## EuSb2F12 (space group C2)
hybrid DFT (HSE06) results
calculated min. direct gap: 1.37 eV

## FrFe(SeO4)2 (space group R-3)
hybrid DFT (HSE06) results
calculated min. direct gap: 4.04 eV
calculated E_gap with SO coupling: 3.98 eV

## RbInBr2 (space group P4/mmm)
r²SCAN+rVV10 results
calculated min. direct gap: 1.88 eV

## Rb2ZnO2 (space group P21/c)
DFT (r2SCAN) results
calculated min. direct gap: 1.97 eV

## BaCuInP2 (space group C2/m)
DFT (r2SCAN) results
calculated min. direct gap: 0.60 eV

## CaLa2B10O19 (space group C2)
GW (G0W0@r²SCAN) results
calculated min. direct gap: 9.13 eV
Z_VBM: 0.80
quasiparticle residue at the bottom of the conduction band: 0.87
calculated E_gap with SO coupling: 9.06 eV
calculated min. direct gap (incl. SOC): 9.06 eV
lab value: band gap 8.3 eV

## TlAgTeF6 (space group P3)
hybrid DFT (HSE06) results
calculated min. direct gap: 5.01 eV
calculated E_gap with SO coupling: 4.62 eV
calculated min. direct gap (incl. SOC): 4.87 eV

## BCl3 (space group P63/m)
r²SCAN+rVV10 results
calculated min. direct gap: 5.34 eV

## BaHo2CoO5 (space group Pnma)
hybrid DFT (HSE06) results
remark: 4f levels left out
calculated min. direct gap: 3.87 eV

## Ca3NCl3 (space group P21/m)
hybrid DFT (HSE06) results
calculated min. direct gap: 3.76 eV
calculated E_gap with SO coupling: 3.76 eV

## Sr2La2CoFeO8 (space group Pm)
hybrid DFT (HSE06) results
calculated min. direct gap: 1.74 eV

## CsCdAsO4 (space group P21/m)
hybrid DFT (HSE06) results
calculated min. direct gap: 4.43 eV
calculated E_gap with SO coupling: 4.38 eV